We ran GW (G0W0@PBE) on 4H-germanium carbide (P63mc) and found that its computed direct band gap is 4.155 eV.
When SnZrPb2O6 (Amm2) (-2% biaxial strain in the (100) plane) is calculated with SCAN, the computed direct band gap is 3.217 eV.
When thallium(I) bromide (TlBr) (Fm-3m) (on the lattice of TlI) is calculated with GW (G0W0@PBE), the computed direct band gap is 4.172 eV. Measurements on unstrained TlBr (CsCl structure, Pm-3m) find a smallest direct gap of 3.02 eV (4.2 K, X6+ to X6-).
We ran GGA-PBE on W2MoO9 (Cmmm) and found that its computed direct band gap is 1.011 eV.